Calculations on a surface Ta atom (bonded to 5 N, and to F of the adsorbate; 0.7 Å below the adsorbate-free surface's top heavy atom; one of 3 alike) beside reacted MoF6 (split into F5Mo (on N and Ta) and F (on Ta)) on distorted cubic TaN(100) without adsorbates (areal coverage of 0.65 per square nanometer) with r2SCAN ΔSCF on r2SCAN+rVV10 geometries (remark: its lab check passed, but had no case like this; the thin slab distorts; the surface is metastable, as it has a lower form; the slab is probably too thin, so it may be 0.4 eV off; other products may be lower) yield a tantalum 4f7/2 core-electron binding energy shift (ΔCEBE) from the same level in the substrate of 0.08 eV, a Ta 4f7/2 BE shift from the substrate line (initial-state part only) of 0.00 eV and a relaxation contribution to the Ta 4f7/2 chemical shift with respect to the substrate peak of 0.08 eV.